Within r2SCAN, Ni₂Se₃ (0001) (P3̄1c, #163) is found to have a workfunction of 4.90 eV. Within r2SCAN, D0a Ni₃Nb (102) (spin-unpolarized) is found to have a workfunction of 4.67 eV. Within r2SCAN, Mn₂Ho (101̄2) (P6₃/mmc, #194) is found to have a workfunction of 3.33 eV. Within r2SCAN, Cu₃BaAs₂ (201) (C2/m, #12) is found to have a workfunction of 3.72 eV.